DFT results

orthorhombic ZnPSe (space group Pmn2_1, no. 31) was studied in LDA, where its N(E) within ~0.2 eV of E_F equals 0.363 states/eV per atom. δ-tungsten mononitride (+1.5% shear strain between [0001] and [1-100]) was studied in optB86b-vdW, where its N(E) within ~0.2 eV of E_F equals 0.514 states/eV per atom, its Fermi velocity averaged over the Fermi surface equals 7.053 10⁵ m/s, its strain energy equals 0.871 meV/atom and its shear stress τ equals 1.876 GPa. Within HSE06, tetragonal Nb4N5 (space group I4/m, no. 87) (-0.8% biaxial strain in the (001) plane) is found to have a N(E) within ~0.2 eV of E_F of 0.145 states/eV per atom, a strain energy of 2.929 meV/atom and an average in-plane stress (tensile positive) of -5.468 GPa. trigonal Al3GaN3As (space group P3m1, no. 156) (-2.4% biaxial strain in the (0001) plane) was studied in HSE06, where its N(E) within ~0.2 eV of E_F equals 0.094 states/eV per atom and its average in-plane stress (tensile positive) equals -7.886 GPa. Within rev-vdW-DF2, orthorhombic Mo2Zr2C3Si (space group Imm2, no. 44) is found to have a N(E) within ~0.2 eV of E_F of 0.547 states/eV per atom. cubic AgLaMgCa (space group F-43m, no. 216) was studied in r2SCAN+rVV10, where its N(E) within ~0.2 eV of E_F equals 0.760 states/eV per atom and its Fermi velocity averaged over the Fermi surface equals 3.736 10⁵ m/s. Within HSE06, Rh5Zn (space group P4/mmm) (+2.4% biaxial strain in the (001) plane) is found to have a N(E) within ~0.2 eV of E_F of 0.854 states/eV per atom, a strain energy of 15.22 meV/atom and an average in-plane stress (tensile positive) of 7.041 GPa. monoclinic Ta3Nb2 (space group C2/m, no. 12) (on the lattice of Nb2Mo3) was studied in PBEsol, where its N(E) within ~0.2 eV of E_F equals 1.257 states/eV per atom.